1. TiS2 [I4/m], neutral S vacancy (site 2 of 2), 36-atom cell, S-rich: DFT-PBEsol (remark: doubtful) formation energy 2.0 eV